DFT results

amorphous InGaZnO4 of low density (4.75 g/cm³), interstitial H (charge 0; as H on metal; nearest metals In at 1.8 Å, Ga at 3.0 Å, Ga at 3.6 Å, Zn at 3.6 Å and Zn at 4.3 Å) / DFT (r2SCAN) (remark: not checked against measurements; a learned potential made the glass; the structure isn't a minimum in HSE06; this form is never the stable one in HSE06) / standard deviation of the whole ESR pattern from In, Ga and H hyperfine splittings 96.0 mT / standard deviation of the whole ESR pattern from In, Ga and H hyperfine splittings (without the nucleus that adds most) 17.9 mT / participation ratio of the spin (as a share of a cell of about 170 atoms) 0.029